Calculated properties

| formula | system | functional | remark | result |
|---|---|---|---|---|
| reaction Ru(C2H5)Cp(CO)2* + O* → Ru(C2H5)(CO)2* + cyclo[CH(O)CHCHCHCH]* on Ru(10-11) | - | optB88-vdW//rev-vdW-DF2 | this method puts whole depositions too far uphill | energy change of the surface reaction, each species adsorbed on its own -0.27 eV |
| surface reaction AlH(CH3)2Cl_ads → Al(CH3)2Cl_ads + H_ads on RuAl(110), Al/Ru termination | - | optB88-vdW//rev-vdW-DF2 | this method puts whole depositions too far uphill | energy change of the surface reaction, each species adsorbed on its own -0.54 eV |
| amorphous ZnSnO3 | reaction Zn-O + NH3 → Zn-NH2 + H-O of one molecule with one Zn-O bond, lowest found in a search over such bonds | PBE0-D3(BJ) on r2SCAN+rVV10 geometries | the same calculation in r2SCAN+rVV10 missed its lab check on reaction energies; a learned potential made the glass; the search is unsure in glasses with a metal; the attacked bond doesn't fully break; includes a lasting rearrangement of the glass | reaction energy relative to the gas-phase molecule and the pristine glass (negative = exothermic) 0.30 eV |
| Ge(111) surface with all other surface sites capped by H | reaction I* + H* → HI(g) (recombinative desorption) at two neighbouring top atoms (Ge-I and Ge-H), cell cross-section 1.25 nm² parallel to the surface | RPBE//r2SCAN+rVV10 | not checked against measurements | reaction energy to the separated products 1.87 eV |
| surface reaction Si2H6* → SiH3SiH2* + H* on silicon-terminated TaSi2(10-12) precovered with 7.9 CH3/nm² | 1.53 nm² of surface per periodic cell | r2SCAN+rVV10//rev-vdW-DF2 | not checked against measurements; the surface itself rearranges; an adsorbed state may be short-lived; it may split as it lands; the layer rearranges into a higher form than its reference, and a lower one may exist; the layer has a lower arrangement that the search missed | energy change of the surface reaction, each species adsorbed on its own -1.46 eV |
| surface reaction CH3C(CH)NCCHN_ads → CH2C(CH)NCCHN_ads + H_ads on CoSi2(110), Co/Si termination | - | r2SCAN+rVV10//rev-vdW-DF2 | not checked against measurements | energy change of the surface reaction, each species adsorbed on its own 0.19 eV |
| reaction Si3H8* + F* → SiH3SiH2SiH2* + HF* on Si-terminated PtSi(011) (axes b < a < c) precovered with 5.1 F per nm² | 1.58 nm² of surface per periodic cell | r2SCAN+rVV10//rev-vdW-DF2 | not checked against measurements; it may split as it lands; the surface itself rearranges | energy change of the surface reaction, each species adsorbed on its own 0.60 eV |
| the reaction CHCHCHCHC* → CHCHCHC* + CH* on Si-terminated HfSi(210) (axes b < c < a) | - | RPBE//rev-vdW-DF2 | not checked against measurements | energy change of the surface reaction, each species adsorbed on its own 0.13 eV |